{"compound": "polar orthorhombic (Pca21) ZrO2 with La on 12.5% of the cation sites and W on 6.25% of the cation sites", "system": "stress-free, one quasi-random Zr26La4W2O64 cell, single domain, axis 1 the long one and 3 along the polarization as counted from fluorite", "method": "GGA-PBEsol", "remark": "not checked against measurements", "elastic constant C11 [GPa]": 274, "elastic constant C22 [GPa]": 315, "elastic constant C33 [GPa]": 322, "elastic constant C23 [GPa]": 124, "elastic constant C13 [GPa]": 97, "elastic constant C12 [GPa]": 116}
{"compound": "polar orthorhombic (Pca21) Hf0.5Zr0.5O2 with La on 6.25% of the cation sites, Gd on 6.25% of the cation sites and compensating vacancies on 3.12% of the O sites", "system": "stress-free, one quasi-random Hf14Zr14La2Gd2O62 cell, single domain, axis 1 the long one and 3 along the polarization as counted from fluorite", "method": "r²SCAN", "remark": "not checked against measurements", "elastic constant C11 [GPa]": 306, "elastic constant C22 [GPa]": 358, "elastic constant C33 [GPa]": 364, "elastic constant C23 [GPa]": 129, "elastic constant C13 [GPa]": 108, "elastic constant C12 [GPa]": 129}
{"compound": "wurtzite ZnO with Cd on 8.33% of the cation sites", "system": "(0001) film at +1% biaxial strain, one quasi-random Zn44Cd4O48 cell, single domain", "method": "r²SCAN", "remark": "not checked against measurements", "elastic constant C11 [GPa]": 199, "elastic constant C12 [GPa]": 121, "elastic constant C13 [GPa]": 107, "elastic constant C33 [GPa]": 188, "elastic constant C44 [GPa]": 38}